Simulation summary

| compound | case | method | remark | Zn 2p3/2 core ionization energy (relative to the vacuum level of the surface with no adsorbate, calibrated using one experimental peak) [eV] |
|---|---|---|---|---|
| hydroxylated wurtzite ZnO(10-10) with 3.0 on-top OH, 3.0 μ-OH and 3.0 H2O per square nanometre | surface Zn atom (bonded to 3 O, and to Cl of the adsorbate; 1.6 Å below the adsorbate-free surface's top heavy atom) beside reacted SiMe3Cl (split into C3H10OSi (with OH from the slab, with no bond to the surface) and Cl (on Zn)), coverage 0.75 per nm² | HSE06 ΔSCF on r²SCAN+rVV10 geometries | its lab check passed, but had no case like this; its calibration, in a metal, may not carry over; other products may be lower | 1026.45 |